{"formula": "hydroxylated α-cristobalite SiO₂(101) (single silanols, 4.9 OH/nm²)", "case": "band of the bend of CH bonded to two C and Ru (mixed with the C-C stretch of CH bonded to two C and Ru; the 3rd highest in wavenumber of 6 such; 2 modes per cell) at the reacting site after the step O-H* + RuCpEt(CO)2 → O-Ru(C5H5)(CO)2* + C2H6, 1.6 nm² cell", "xc": "r²SCAN+rVV10", "remark": "such values missed their lab check in r2SCAN+rVV10; the product may have lower forms", "harmonic wavenumber (intensity-weighted mean) [cm-1]": 1081}